Simulation summary

KTcP (space group No. 129) | r²SCAN+rVV10 | K 3p electron count per atom (filled states) 6.0 | barycentre of the filled part of the K 3p band referenced to the Fermi energy -15.28 eV | Tc 4d electron count per atom (filled states) 6.3 | barycentre of the filled part of the Tc 4d band referenced to the Fermi energy -2.51 eV | P 3p electron count per atom (filled states) 3.8 | barycentre of the filled part of the P 3p band referenced to the Fermi energy -3.78 eV
K4Ni3O6 (space group No. 1) | r²SCAN+U | K 3p electron count per atom (filled states) 5.9 | band center ε_3p − E_VBM of occupied K states -13.14 eV | Ni 3d electron count per atom (filled states) 8.2 | band center ε_3d − E_VBM of occupied Ni states -3.11 eV | O 2p electron count per atom (filled states) 5.1 | band center ε_2p − E_VBM of occupied O states -2.99 eV
CaY2Mg3 (space group No. 123) | r²SCAN | Y 4d electron count per atom (filled states) 2.5 | barycentre of the filled part of the Y 4d band referenced to the Fermi energy -1.04 eV
Hf2(PO4)2(SO4) (space group No. 9) | r²SCAN | O 2p electron count per atom (filled states) 5.0 | band center ε_2p − E_VBM of occupied O states -2.93 eV